formula, symmetry, theory, result
tetragonal CuAu7Ga2Sb2, "I4/mmm, #139", r2SCAN, absorptive part of the interband relative permittivity at 0.5 eV 106; absorptive part of the interband relative permittivity at 0.75 eV 65; absorptive part of the interband relative permittivity at 1 eV 53; absorptive part of the interband relative permittivity at 1.25 eV 41; absorptive part of the interband relative permittivity at 1.5 eV 29; absorptive part of the interband relative permittivity at 2 eV 15
orthorhombic Cs2Mn3S4, "Ibam, #72", r²SCAN+rVV10, elastic tensor component C44 22.2 GPa; elastic tensor component C55 19.4 GPa; elastic tensor component C66 21.5 GPa